Simulation summary

formula; symmetry; theory; result
La2Te2S; P-3m1; DFT (PBEsol); "elastic tensor component C11 54.37 GPa; elastic tensor component C12 14.93 GPa; elastic tensor component C13 11.93 GPa; elastic tensor component C33 20.58 GPa; elastic tensor component C44 -0.19 GPa"
GaAl2As3; I-4m2; DFT (PBEsol); atomic volume 23 Å³ per atom